Simulation summary

* Al1 C2 Hf4 O1 in P-6m2: r²SCAN imaginary dielectric function ε2 (interband only) at 3 eV 13, imaginary dielectric function ε2 (interband only) at 5 eV 8.0